Calculated properties

monoclinic ZrO2(-111), hydroxylated (4.5 bridging OH per nm²), reaction O-H* + Ru(EtCp)2 → O-Ru(EtCp)* + EtCpH (Ru(EtCp)2 = bis(ethylcyclopentadienyl)ruthenium) at a full inhibitor layer of butanethiol (bound by BuSH + OH* → C4H9S* + H2O; 3.0 per nm²), 1.33 nm² cell, gas at 10 Pa / transition-state theory on HSE06-D3(BJ)//r2SCAN+rVV10 (remark: not checked against measurements; from a constrained structure, not a true saddle; other bonds change too; with estimated vibrations) / log10 of the net turnover frequency in s⁻¹ at 150 °C, neglecting competing reactions: -36.1 / log10 of the net turnover frequency in s⁻¹ at 250 °C, neglecting competing reactions: -29.6 / log10 of the net turnover frequency in s⁻¹ at 350 °C, neglecting competing reactions: -25.1
CF3I adsorbed on the α-cristobalite SiO2 (101) surface (4.9 single silanols nm⁻²), coverage 0.61 per nm², intact / RPBE-D3//r2SCAN+rVV10 (remark: the same calculation in r2SCAN+rVV10 missed its lab check) / E_ads (negative for stable adsorption): -0.27 eV
ZnInGaO4 (R3m), iron on the indium site, ordered model, charge +2, 3 unpaired electrons / r2SCAN / on-site spring constant k_min of iron in the most compliant direction: 17.5 eV/Å² / Fe self-force constant in the principal direction of intermediate stiffness: 22.7 eV/Å² / on-site force constant of Fe along the stiffest direction: 22.7 eV/Å²
Hf2CuSi4 (Cmcm), r2SCAN structure, axes c < a < b / HSE06 + Boltzmann transport with a constant relaxation time (remark: the same calculation in r2SCAN missed its lab check on Hall coefficients for a constant mean free path; a component's sign depends on the scattering that is assumed; so anisotropic that a polycrystal's value can lie far from the mean) / ordinary low-field Hall coefficient R_H for B ∥ a at 295 K (negative for electrons): 8.59 ×10⁻¹⁰ m³/C / ordinary R_H (B ∥ b, B → 0, 295 K): -0.848 ×10⁻¹⁰ m³/C / low-field ordinary Hall coeff. (295 K, B ∥ c, n-type negative): 8.06 ×10⁻¹⁰ m³/C / direction-averaged ordinary low-field Hall coefficient R_H at 295 K (negative for electrons): 5.27 ×10⁻¹⁰ m³/C
SiHOC(CH3)(CHC(CH3)(O))* → acac* + SiH* on Ru(0001), acac: acetylacetonate / harmonic transition-state theory on rev-vdW-DF2 (remark: this method missed its lab check on barriers) / log10(k_f/s⁻¹) at 200 °C: 8.8 / log10(k_f/s⁻¹) at 300 °C: 9.6 / log10(k_f/s⁻¹) at 400 °C: 10.2 / log10 k_b (s⁻¹ per site, unit coverages) at 300 °C: 9.1
zinc blende Al0.67Sc0.33N doped with 16.7% Ga on the cation sites, stress-free, one quasi-random Al24Sc16Ga8N48 cell / HSE06 on r2SCAN+rVV10 geometries (remark: not checked against measurements) / VBM position with the wurtzite VBM as zero, anion-aligned: -0.18 eV / LUMO level relative to the wurtzite phase's LUMO, aligned at the anions: -0.67 eV
Ti (P63/mmc), in tension along [2-1-10], other stresses relaxed / RPBE (remark: not checked against measurements; in r2SCAN the structure is unstable, or nearly so, even before it's strained; sensitive to the electronic smearing; earlier instabilities weren't tested) / ε_eng at peak tensile stress: 6.2 %
GaN, gallium self-interstitial, net spin 0 μB at charge +3 and 1 μB at charge +2 / HISS (remark: this method missed its lab check) / (+3/+2) CTL above the VBM: 2.36 eV / (+3/+2) CTL below the CBM: 1.70 eV
N on O's site with added F near the interface of amorphous SiO2 on amorphous InGaZnO4 (model 2), 3.5 Å into the amorphous InGaZnO4 from interface 1 / r2SCAN (remark: one site in one model; includes a wider rearrangement of the stack; not checked against measurements) / F binding energy at fixed charge state q = +1 (free-atom reference, positive = bound): 5.05 eV / F binding energy at fixed charge state q = 0 (free-atom reference, positive = bound): 3.75 eV / F binding energy at fixed charge state q = -1 (free-atom reference, positive = bound): 2.40 eV / F binding energy with E_F at the conduction band edge of a-InGaZnO4 (free-atom reference, positive = bound): 3.29 eV
clean Cu(111), reaction Ta(NMe2)5 → Ta(NMe2)4* + NMe2* (Ta(NMe2)5 = pentakis(dimethylamido)tantalum) at a full inhibitor layer of acetylacetone (enol) (bound by Hacac → C5H7O2* + ½ H2; 2.7 per nm²), 1.48 nm² cell / optB88-vdW//r2SCAN+rVV10 (remark: not checked against measurements; a product has no bond to the surface, and might desorb; the inhibitors move aside, over an unknown barrier) / final-state energy with products adsorbed, relative to reactants at infinite separation: 0.84 eV
HfVSi (P4/nmm), r2SCAN structure / r2SCAN + spin-orbit coupling + Boltzmann transport with a constant mean free path (remark: the same calculation in r2SCAN missed its lab check; so anisotropic that a polycrystal's value can lie far from the mean) / 295 K Hall concentration (unsigned, from the mean Hall coefficient): 4.55 ×10²² cm⁻³ / Hall mobility μ_H at 295 K per nanometer of mean free path: 0.818 cm²/Vs
SiO2 on strain-relaxed Si0.5Ge0.5(001), Ge atom (bonded to 2 Si at 2.41 to 2.47 Å and 1 Ge at 2.50 Å; 0.0 Å from the defect's centre; 1.0 Å into the Si0.5Ge0.5 from the interface) at a Ge dangling bond (backed by two Si and one Ge) (charge -1; 1.0 Å into the Si0.5Ge0.5 from the interface) in a stack / HSE06 ΔSCF (remark: atoms' shifts narrowly missed their lab check; one small model of the interface; the alloy is an ordered stand-in) / E_B(Ge 2p) − ⟨E_B⟩(Ge 2p inside defect-free Si0.5Ge0.5): -1.46 eV
4H-SiC, interstitial iron, 4H polytype, neutral, 2 unpaired electrons / PBEsol (partly with r2SCAN force constants) + T-matrix (remark: not checked against measurements; leaves out scattering by the defect's spin or reorientation; from a small supercell, whose images affect the defect strongly; rough, as its distortion may be an artifact of one k-point) / resonance frequency for phonon scattering: 3.1 THz
CH3CHI⁺ + H + 2e⁻ channel in electron ionization of gaseous C2H5I, parent molecule: iodoethane / r2SCAN-D4//ωB97X-D3(BJ) / thermodynamic threshold energy at 0 K: 11.64 eV
Hf3Te2 (I4/mmm), r2SCAN structure / r2SCAN + spin-orbit coupling (remark: without dispersion, so weakly bound layers or chains may lie too far apart) / Sharvin conductance per unit area through the (001) plane: 0.0644 ×10¹⁵ S/m² / Sharvin conductance per unit area through the (100) plane: 0.342 ×10¹⁵ S/m² / Sharvin conductance per unit area through the (110) plane: 0.331 ×10¹⁵ S/m² / Sharvin conductance per unit area through the (101) plane: 0.336 ×10¹⁵ S/m² / Sharvin conductance per unit area through the (111) plane: 0.328 ×10¹⁵ S/m²
TiSi2 (Fddd), interstitial sulfur, S takes a site of Si and pushes that atom out, under 1 bar each of H2S and H2, if no compound forms / RPBE on rescaled r2SCAN geometries (remark: not checked against measurements) / log10 of the sulfur solubility (atoms per host atom) at 100 °C: -39.9 / log10 of the sulfur solubility (atoms per host atom) at 400 °C: -23.2 / log10 of the sulfur solubility (atoms per host atom) at 800 °C: -15.4